Calculations on the point defect Ru_Zr in monoclinic zirconium dioxide (spin-polarized, total moment 2 μB at charge state 0 and 1 μB at charge state -1) with HSE06 (remark: the host also self-traps holes; such barriers missed their lab check, and real ones can be far lower) yield a Marcus capture barrier (hole capture at charge -1) of 1.08 eV.
With rev-vdW-DF2, we obtain for C–Si bond cleavage in chemisorbed SiC, leaving C and Si adatoms on Ir(111) (remark: not checked against measurements) a reaction energy (each species adsorbed separately) of -0.57 eV.